DFT results

Within r2SCAN, Y5AlSn2 in Cmcm, #63 is found to have a spin polarization P of the electric current (P < 0 for minority spin) of 0.0 %, a lowest plasma frequency ωp along any direction of 0.93 eV, a largest principal plasma frequency of 1.20 eV, a resistivity × mean free path (ρλ) of 70.8 10⁻¹⁶ Ω m², a resistivity–mean free path product along the most favorable axis of 59.8 10⁻¹⁶ Ω m² and a resistivity–mean free path product along the least favorable axis of 89.5 10⁻¹⁶ Ω m².

Within r2SCAN, of the electrons alone, at long wavelengths, HgV2O6 (mercury(II) metavanadate) in C2/m, #12 is found to have an index of refraction (n) of 2.233 and a birefringence δ of 0.235.